First-principles data

GGA-PBEsol predicts that Ir_6 cluster on the clean Ti-terminated TiN(111) surface (unreacted with the surface) (remark: the same calculation in r2SCAN+rVV10 missed its lab check; a larger cell may hold a lower, longer shape; the slab's magnetism may be an artefact) has an energy of the heaped or upright form less the flat-lying form of 3.83 eV.